1:3 reaction of gaseous MoCl4 and SiH3CH3 yielding one formula unit of solid MoSi2 plus SiCl4(g), 3 H2(g) and 3 CH4(g) by ωB97M(2) with measured sublimation enthalpies and rev-vdW-DF2's formation energy of the solid (remark: the same calculation in ωB97M-V missed its lab check) => Δ_rH(298 K) -5.86 eV
the reaction Ti(CH3)Cl3(g) + 4 SiH2Cl2(g) → TiSi2(s) + 2 SiCl2(g) + CH4(g) + 7 HCl(g) by CCSD(T) with measured sublimation enthalpies and rev-vdW-DF2's formation energy of the solid => Δ_rH(298 K) 6.57 eV